Computed values

vdW-DF-cx gives Mg7Al (P-6m2) a formation energy of 0.0 eV/atom.